Calculated properties

Within DFT (PBEsol), Pb2ZrTiO6 (space group P4mm) (-1% biaxial strain in the (001) plane) is found to have a hole effective mass (harmonic mean over directions) of 0.497 mₑ, an energy difference ΔE with respect to the unstrained lattice of 1.384 meV/atom and an average in-plane stress (tensile positive) of -1.533 GPa.